We ran r²SCAN on Ba₃Au₂ intermetallic in R-3c and found that its bulk modulus is 21 GPa.

We ran r²SCAN on Sc3Ru3Sn2Si in P-62m and found that its bulk modulus is 134 GPa.

When Sr(VO)2(PO4)2·4H2O in Cc is calculated with r2SCAN+U, the bulk modulus is 80 GPa.

We ran r2SCAN+rVV10 on AgAu₂SiTe₄ in I-42m and found that its bulk modulus is 59 GPa.

When CoGa₂F₉ (cobalt gallium fluoride) in C2/m is calculated with r2SCAN+U, the bulk modulus is 111 GPa.

When PdAu₄Al intermetallic in Amm2 is calculated with r²SCAN, the bulk modulus is 156 GPa.

When Ti₄Zn₅Ga intermetallic in C2/m is calculated with r²SCAN, the bulk modulus is 112 GPa.

When Ba₂Ag₃Al₅ intermetallic in Ibam is calculated with r²SCAN, the bulk modulus is 56 GPa.

When Zr₂CoPdZn intermetallic in P2₁/m is calculated with r²SCAN, the bulk modulus is 128 GPa.

We ran r²SCAN on Ag2HgSiS4 in Pmn21 and found that its bulk modulus is 60 GPa.

When tetraarsenic triselenide in R-3m is calculated with r2SCAN+rVV10, the bulk modulus is 39 GPa.

When Mg3TiZn8 in P3m1 is calculated with r²SCAN, the bulk modulus is 83 GPa.

We ran r²SCAN on LaFeGeSi in P2₁/m and found that its bulk modulus is 88 GPa.

When MgIrAsO₆ in P-31c is calculated with r²SCAN, the bulk modulus is 145 GPa.

We ran r²SCAN on C40 HfSn₂ and found that its bulk modulus is 102 GPa.

When Ba₈Sb₅S in I-4 is calculated with r2SCAN+rVV10, the bulk modulus is 30 GPa.